Calculated properties

Formula	Symmetry	Case	Theory	Result
Mn3Fe3SnGe	P-6m2	at 5 GPa	DFT (PBEsol)	density of states within about 0.2 eV of the Fermi level 0.810 states/eV per atom; spin polarisation near the Fermi level 21.00 %; largest spin moment on one atom 1.705 μB
Cs<sub>2</sub>TeBrF<sub>6</sub>	Fm-3m	using the Cs<sub>2</sub>SeBrF<sub>6</sub> cell parameters	optB88-vdW	density of states within about 0.2 eV of the Fermi level 0.380 states/eV per atom